Calculated properties

r2SCAN meta-GGA gives B solute at the (10-11)[1-210] symmetrical tilt grain boundary in hcp Ru (substituting for Ru 1.9 Å from the boundary plane, one solute atom per 0.66 nm²) (remark: this method missed its lab check) an energy change on moving the solute from an interstitial site in bulk Ru to the segregation site of 0.70 eV.